Calculated properties

OH-terminated α-cristobalite SiO2(101) with 4.9 single Si-OH groups per nm², band of the antisymmetric Si-O stretch of O bonded to two Si (one mode per cell) at the reacting site before the step O-SiMe3* + HfCl4 → O-HfCl3* + SiMe3Cl (earlier: SiMe3(NMe2) binds at O-H and loses NMe2 as HNMe2), in-plane cell area of 1.6 nm² by r2SCAN+rVV10 (remark: such values missed their lab check in r2SCAN+rVV10) -> harmonic vibrational frequency 1085 cm⁻¹, harmonic wavenumber with deuterium substituted for hydrogen 1085 cm⁻¹